According to rev-vdW-DF2, hexagonal GaInS₂ [P6₃mc, #186] has an energy of formation of -0.6 eV per atom. At the r2SCAN+rVV10 level, hexagonal Ni₂Co₃Th [P6/mmm, #191] shows an energy of formation of -0.2 eV per atom. According to DFT (r2SCAN), NaBaFe2O6 [C2/m] has an energy of formation of -1.8 eV per atom. At the DFT (r2SCAN) level, tetragonal InZn₂Os₂ [I4/mmm, #139] shows an energy of formation of 0.4 eV per atom. According to DFT (r2SCAN), TlAgW2O8 [P-1] has an energy of formation of -1.7 eV per atom. At the DFT (r2SCAN) level, rhombohedral Mn₃CuSe₄ [R3m, #160] shows an energy of formation of -0.7 eV per atom. At the hybrid DFT (HSE06) level, orthorhombic Lu₃LiO₅ [Cmcm, #63] shows an energy of formation of -3.3 eV per atom. At the DFT (PBE) level, Rb2LiLaH5 [P4/nmm] shows an energy of formation of -0.4 eV per atom. At the r2SCAN+rVV10 level, rhombohedral BiTl₃Te₃ [R3c, #161] shows an energy of formation of -0.3 eV per atom. At the DFT (r2SCAN) level, SrMo2O7 [Pccm] shows an energy of formation of -2.4 eV per atom. According to r2SCAN+rVV10, rhombohedral La₂Tl₃Br₁₂Cl₃ [R32, #155] has an energy of formation of -1.3 eV per atom. According to DFT (r2SCAN), Sc2Ni2GeTe [P-4m2] has an energy of formation of -0.9 eV per atom. Measurements on TaS2 (phase not stated) find a formation enthalpy of -84.6 kcal/mol (298 K). According to r2SCAN+rVV10, 4Hb-TaS₂ has an energy of formation of -1.2 eV per atom. According to DFT (r2SCAN), cubic OsReTa₂ [Fm-3m, #225] has an energy of formation of -0.4 eV per atom. At the r2SCAN+U level, tetragonal Mo₂Nb₂Sr₃BaO₁₂ [P-4, #81] shows an energy of formation of -3.0 eV per atom. According to hybrid DFT (HSE06), trigonal Zn₂MgN₂ [P-3m1, #164] has an energy of formation of -0.2 eV per atom.